Calculations on K3BiBr6 (R3) with r2SCAN yield a high-frequency dielectric constant ε∞ (r2SCAN) of 3.02. With r2SCAN, we obtain for TiVSe4 (P2/m) (remark: the magnetic order is undecided) a maximum local magnetic moment of 1.33 Bohr magnetons, a net magnetization of 0.11 T, a magnitude of the spin polarisation P at the Fermi energy of 62 % and a lowest energy among non-FM spin configurations, referenced to FM of 3 meV per magnetic atom. With PBE, we obtain for TlNi2Se2 (I4/mmm) a magnetization M of 0.0 Bohr magnetons per atom. With r2SCAN, we obtain for UCo4B (P6/mmm) a density of 11.22 g/cm^3, a signed distance to the hull of all other phases (positive above) of 12 meV/atom, an E_coh per atom of 5.29 eV atom⁻¹ and an electronic DOS g(EF) of 1.02 per eV per atom.